DFT results

Task: estimate the r2SCAN+D4 result for (SeCl3)(SeO3Cl) [No. 143].
Answer: theoretical E_gap 3.0 eV

Task: estimate the HSE06 result for LuAgCu4S4 [No. 13].
Answer: theoretical smallest direct band-gap energy E_g,dir 1.84 eV, density 6.57 g cm⁻³ and formation energy ΔE_cp relative to the most competing phases 32 meV per atom

Task: estimate the r2SCAN+rVV10 result for TlGeBr3 [No. 33].
Answer: E_f -0.7 eV atom⁻¹

Task: estimate the PBEsol+DMFT at 600 K, paramagnetic result for RbKCu2F6 [P4/m] (double counting: following, kelvin: 600).
Answer: largest long-lived local moment of the paramagnet along a single axis from dynamical mean-field theory 1.0 μ_B and largest DMFT instantaneous local moment m_inst along the spin quantisation axis 0.98 μ_B